We ran r2SCAN with HSE06 band edges on an erbium-on-gallium substitution in Ga7AlAs8 (F-43m, no. 216) (an ordered alloy, on the 24g site with 4 As neighbours at a mean 2.46 Å) and found that its single stable charge state of the dopant is 0.00 e.

When interstitial Pt in 2H-MoTe2 (P63/mmc) is calculated with DFT-HSE06 (remark: a lower state may be missing; a further charge may be stable; this method missed its lab check), the single stable charge state of the dopant is 0.00 e.

We ran DD-RSH-CAM on an erbium-on-indium substitution in c-In2O3 (on the 24d site with 6 O neighbours at a mean 2.19 Å) (remark: a further charge may be stable) and found that its single stable charge state of the dopant is 0.00 e.

We ran DFT-HSE06 on an yttrium-on-aluminum substitution in InAl3As4 (P-43m, no. 215) (an ordered alloy) and found that its single stable charge state of the dopant is 0.00 e.